[transition-state theory on optB88-vdW//r²SCAN+rVV10] bare (100) face of TiN, reaction [C5H7O2]* + Ru(EtCp)(dmpd) → dmpd* + [C5H7O2]Ru(EtCp)* (Ru(EtCp)(dmpd) = (2,4-dimethylpentadienyl)(ethylcyclopentadienyl)ruthenium) at a full inhibitor layer of acetylacetone (enol) (bound by Hacac → C5H7O2* + ½ H2; 3.4 per nm²), 1.78 nm² periodic slab, gas held at 10 Pa (remark: not checked against measurements; from a constrained structure, not a true saddle; its electronic state is in doubt; the final products' energy is unknown; with estimated vibrations): lg(r_net / s⁻¹) per site, competing pathways excluded, T = 150 °C = -70.8, lg(r_net / s⁻¹) per site, competing pathways excluded, T = 250 °C = -57.5, lg(r_net / s⁻¹) per site, competing pathways excluded, T = 350 °C = -48.5
[RPBE//rev-vdW-DF2] elementary step Ru(OH)* + * → Ru* + OH* on Ru(101̄5): forward barrier Ea,fwd, referenced to the adsorbed reactant = 0.39 eV
[r²SCAN+rVV10] charge-compensated Sr-doped tetragonal ZrO₂ (P42/nmc) with Sr on 6.25% of cation sites and vacancies on 3.12% of O sites, εxx = εyy = -2% referred to the polar phase's (111) plane, this phase's own lowest-energy orientation, one SQS realization, Zr₃₀Sr₂O₆₂ (remark: the tetragonal cell is distorted, and is tetragonal only on average): ECN(Sr) = 7.8, average bond length of Sr = 2.452 Å, ECN(Zr) = 6.7, average bond length of Zr = 2.147 Å, ECN(O) = 3.4, average bond length of O = 2.157 Å
[r²SCAN+rVV10] Mg_Zn at the 180° (101̄0) domain wall in wurtzite ZnO, zigzag IDB*, defect charge 0 e, 1 defect/101 Å² of domain wall: minimum bond length at Mg in the minimum-energy configuration at the domain wall = 1.94 Å, Bader charge on Mg at the lowest-energy domain-wall site = 1.74 e, minimum bond length at Mg in the domain where the defect is lowest in energy = 1.95 Å, Bader charge of Mg in its preferred domain = 1.74 e
[LAK + Boltzmann transport] bcc Mo(100) under a thin melt-quenched SiO2 layer deposited with about 4 extra O atoms per nm², layer loading 43 atoms per square nanometre, mean of 2 model structures, 159 Å² cell in plane (remark: the same calculation in r2SCAN missed its lab check; a learned potential made the layer; the bare face reconstructs in this cell): diffusivity of surface scattering, 1 - p (0 if perfectly specular) = 0.789, surface-scattering contribution to the resistivity–thickness product per surface, thick-film limit = 10.61 μΩ cm nm
[r²SCAN+rVV10 on rescaled rev-vdW-DF2 geometries] arsenic replacing one host atom in the outermost plane of the tungsten (100) surface (remark: the same calculation in rev-vdW-DF2 missed its lab check on pure metals; metastable, as the impurity lies lower away from the site): E_form(As_W) with respect to AsH₃(g) − 3/2 H₂(g) and solid W = -2.61 eV, E_seg (vs. equivalent site 4.6 Å deep, negative when this site is preferred) = -4.23 eV
[PW6B95-D3(BJ)//ωB97X-D3(BJ)] gas-phase ligand-exchange reaction TiCl₄ + Al(CH₃)₃ → Ti(CH₃)Cl₃ + Al(CH₃)₂Cl (remark: not checked against measurements): molar reaction enthalpy ΔrH at T = 298 K = -17.4 kJ/mol
[r²SCAN-D4//ωB97X-D3(BJ)] the gas-phase ligand exchange MoOCl3 + SiH(CH3)3 → MoH(O)Cl2 + SiCl(CH3)3 (remark: not checked against measurements): 298 K activation enthalpy for the doublet channel measured from the separated-reactant asymptote = 19.6 kJ/mol
[HSE06 on r²SCAN geometries] amorphous indium-gallium oxide (2:1 In:Ga), In atom (bonded to 5 O and 1 H; to 6 O without the defect; 2.18 Å from the defect) at an O vacancy holding two H (charge +2; as one H on metal and a hydroxyl; the missing O was bonded to 4 In; nearest metals In at 2.1 Å, In at 2.2 Å, In at 2.3 Å, In at 2.6 Å and In at 3.6 Å) (remark: such values missed their lab check, which had only other elements; a learned potential made the glass; the sign means little, as η is near 1): ¹¹⁵In quadrupole coupling C_Q (eQV_zz/h) = 232 MHz
[LC-ωPBE-D3(BJ)/SMD//B3LYP-D4 with no outer waters] aqueous conversion of [Ti(C3H2O4)(OH)3(H2O)]⁻ (distorted octahedral, singlet, ligand bound by 2 carboxyl O) to [Ti(C3H2O4)(OH)3]⁻ (trigonal bipyramidal, singlet, ligand bound by 2 carboxyl O), balanced by liquid water; ligand, in any protonation state: malonate (remark: not checked against measurements): standard Gibbs energy difference (products − reactants) at 25 °C = -1.6 kJ/mol
[r2SCAN] oxygen interstitial (O_i) in amorphous In-Ga oxide with In:Ga = 1:2, charge state -1, bond lengths O–Ga 1.89 and 2.22 Å, O–In 2.22 Å (remark: a learned potential made the glass): net atomic charge of that O from Bader analysis = -0.92 e
[HISS] monoclinic hafnium oxide (space group P2₁/c, No. 14), As substituting for O, O sublattice position coordinated by 3 Hf atoms, mean separation 2.08 Å, total spin magnetization 1 μB (charge state 0), 0 μB (charge state -1) (remark: one charge is never the lowest (negative U); this method missed its lab check): trap level Et − Ev (0/1−) = 4.08 eV, trap depth Ec − Et (0/1−) = 2.50 eV
[ωB97M(2)//PBE0-D3(BJ)] gas-phase reaction InBr3 + H2S → InBr2(SH) + HBr (remark: not checked against measurements; the saddle lies below the separated products; the barrier from the reactants' complex may be much higher): ΔH^‡ at 298 K for one step, referenced to isolated reactants = 19.8 kJ/mol
[HSE06 on r²SCAN+rVV10 geometries] (001)-oriented SrTiO₃/BaTiO₃ perovskite superlattice, 1 and 1 cation planes in turn, stress-free, space group Cm (remark: not checked against measurements): calculated band gap = 3.63 eV
[scalar-relativistic MP2] isolated neutral Ge–Re diatomic system, lowest potential curve found, separated-atom asymptote set to zero (remark: not checked against measurements; lacks spin-orbit coupling, which matters here): interaction energy at a separation of 1 Å = 178.1 eV, interaction energy at a separation of 1.1 Å = 112.0 eV, interaction energy at a separation of 1.2 Å = 71.26 eV, interaction energy at a separation of 1.4 Å = 28.32 eV, interaction energy at a separation of 1.6 Å = 9.328 eV, interaction energy at a separation of 1.8 Å = 1.519 eV
[BEEF-vdW on rev-vdW-DF2 geometries] H–Si(111) (one H on each surface Si), ordered monolayer of the alkene C13H26 (Si-H* + R-CH=CH2 → Si-CH2CH2R*, R = undecyl) (remark: this kind of calculation missed its lab check): packing density with the lowest energy per molecule among 3.13, 3.91 and 5.21 = 3.13 molecules/nm²
[ωB97X-D3(BJ)] transition state of the gas-phase reaction MoH2Cp2 + HOSiH2OSiH2OH → MoH(OSiH2OSiH2OH)Cp2 + H2, singlet path; second reactant: a molecular model of a pair of neighbouring silanols; surface modeled: silica: H–H bond-forming distance = 0.78 Å, Mayer bond order of the forming H-H bond = 0.79
[r²SCAN+rVV10] vacancy-compensated Lu-doped ZrO₂ (monoclinic, P21/c) with 6.25% Lu on cation sites and 1.56% vacancies on O sites, εxx = εyy = +2% referred to the polar phase's (001) plane, this phase's own lowest-energy orientation, one SQS realization, Zr₃₀Lu₂O₆₃: mean net Bader charge of Lu = 2.20 e, mean net Bader charge of Zr = 2.68 e, mean net Bader charge of O = -1.35 e
[ωB97M-V//ωB97X-D3(BJ)] the gas-phase ion-pair formation e⁻ + MgCl(SMe) → Mg(SMe)⁺ + Cl⁻ + e⁻ (remark: not checked against measurements): 0 K thermochemical threshold energy = 8.22 eV
[harmonic transition-state theory on r²SCAN+rVV10//rev-vdW-DF2] CH₃OH* + F* → CH₃O* + HF* on Ir(211) (remark: the same calculation in rev-vdW-DF2 missed its lab check on barriers; the saddle is mainly another motion than the bond's breaking): log10 of the forward rate coefficient in s⁻¹ per surface site at 200 °C, for unit coverages of the reactants = 8.7, log10 of the forward rate coefficient in s⁻¹ per surface site at 300 °C, for unit coverages of the reactants = 9.2, log10 of the forward rate coefficient in s⁻¹ per surface site at 400 °C, for unit coverages of the reactants = 9.5, log10 kb (s⁻¹ per site, unit coverages) at 300 °C = 9.5
[detailed balance with unit sticking on optB88-vdW//rev-vdW-DF2] CH₃CHCH₂/Ni(111) adsorption system (remark: the same calculation in rev-vdW-DF2 missed its lab check on binding energies): log10 of the desorption rate constant in s⁻¹ at 200 °C = 6.5, log10 of the desorption rate constant in s⁻¹ at 300 °C = 8.4, log10 of the desorption rate constant in s⁻¹ at 400 °C = 9.6
[ωB97M-V//ωB97X-D3(BJ)] the gas-phase dissociation InMe2(PH3)⁺ → InMe(PH3)⁺ + CH3 (remark: not checked against measurements): 0 K dissociation energy = 2.81 eV
[ωB97M-V//ωB97X-D3(BJ)] dissociation of rearranged FeOBr₂⁺ into FeBr₂ and O⁺ in the gas phase (remark: not checked against measurements; unsure, as CCSD(T) disagrees; the double hybrid and the other functionals disagree): 0 K dissociation energy = 6.28 eV
[HSE06 on r²SCAN geometries] amorphous indium-gallium oxide (3:1 In:Ga), O atom (bonded to 3 In and 1 Ga; 3.17 Å from the defect) at interstitial H (charge +1; as a hydroxyl; nearest metals In at 2.7 Å, In at 2.8 Å, In at 2.8 Å, In at 3.0 Å and In at 3.0 Å) (remark: such values missed their lab check; a learned potential made the glass; includes a lasting rearrangement of the glass): ¹⁷O NMR quadrupolar coupling parameter C_Q = 3.11 MHz